First-principles data

V<sub>23</sub>Sc<sub>4</sub>Ge<sub>24</sub>Sb [C2] by r2SCAN meta-GGA → volume 15.3 Å³ per atom